With PBEsol+D3, we obtain for AsGaInP (P3m1) an average volume per atom of 24 Å^3/atom.